Q: What does AM05 give for rhombohedral ZnRhF6 (R-3) (+2.4% (0001) biaxial strain)?
A: The density of states within about 0.2 eV of the Fermi energy is 0.852 states/eV per atom, the spin polarization around the Fermi energy is -93.12 % and the largest on-site spin moment is 0.652 μ_B.